DFT results

Q: What does r2SCAN+D3(BJ) give for a 2D sheet of HfSSe (C2/m, monoclinic) (1 ML)?
A: The cleavage energy is 0.32 J m⁻².

Q: What does PBE+D3(BJ) give for a sheet of BiSb3Se4Te2 (Pm) (2 layers)?
A: The cleavage energy is 0.41 J m⁻².

Task: estimate the PET-OMAD-S+D3(BJ) (machine-learned potential) result for a 2D sheet of Bi2Te3 (bismuth telluride) (R-3m, rhombohedral) (2-layer).
Answer: cleavage energy 0.71 J m⁻²

Task: estimate the r2SCAN+D3(BJ) result for a sheet of CuSe (P4/nmm) (1 layer).
Answer: cleavage energy 0.63 J m⁻²